crystal; space group; method; shear modulus [GPa]; Young's modulus [GPa]
IrPb2; I4/mcm; r2SCAN; 31; 85
Y3Mg; Pm-3m; r2SCAN; 13; 34
FeSb2O6; Immm; r2SCAN+U; 104.6; 263
Tl5Tm2Bi3Te10; R-3m; r2SCAN+rVV10; 21; 52